Computed values

PBEsol+D4 gives monoclinic CsHTe (space group P2$_{1}$/m, monoclinic) a computed band gap of 2.22 eV. PBEsol gives thortveitite-type Zn$_{2}$P$_{2}$O$_{7}$ a computed band gap of 3.75 eV.